Calculated properties

Task: estimate the HSE result for W on the Nb site (WNb) (15-fold site) in Nb6Zn7 in R-3m (substitution level 1/24).
Answer: density of states within about 0.4 eV of the Fermi level 0.416 states/eV per atom

Q: What does GGA-PBEsol give for an AgBGeO4(1 0 0) slab in I-4 (12.1 Å thick layer)?
A: The calculated smallest direct gap is 1.390 eV.